DFT results

compound & symmetry & method & net moment [μB per atom] \\
\hline
Al5La2Pd4 & Fmmm, #69 & r²SCAN & 0.00 \\
HgSe2 & P3_121, #152 & r²SCAN+rVV10 & 0.00 \\
CoNi3O7 & P-1, #2 & r²SCAN & 0.09 \\
LiAl4O5(OH)3 & P21/m & r²SCAN & 0.00 \\
Ti6Os5Hg & P4/mmm & r²SCAN & 0.00 \\
CN2Sr & Pnnm, #58 & r²SCAN & 0.00 \\
Cu2SSiTe3Zn & Cm, #8 & HSE & 0.00 \\
Sn13Te10S3 & R3 & r²SCAN+rVV10 & 0.00 \\